First-principles data

In3Al2N4Sb (space group Cm) / DFT (LDA) / average DOS within approximately ±0.2 eV of the Fermi level 0.142 states/eV per atom
In$_{2}$NAs (space group R3m, No. 160), +1% uniaxial strain along [0001] / DFT (r2SCAN) / average DOS within approximately ±0.2 eV of the Fermi level 0.134 states/eV per atom / elastic strain energy 0.849 meV atom⁻¹ / tension-positive uniaxial stress 1.295 GPa